{"formula": "CuCo5S8", "sg": "F-43m, no. 216", "xc": "revTPSS", "mass density [g/cm^3]": 4.96, "density of states at the Fermi energy [per eV per atom]": 0.32}